DFT results

## migration of the complex of substitutional Cl and a vacancy on Rh sites along the Σ3 (112) symmetric tilt grain boundary about [1-10] in CsCl-structured RhAl
PBEsol results
remark: not checked against measurements
ΔE_seg (reference: same defect in bulk RhAl, negative = segregation favored): -1.59 eV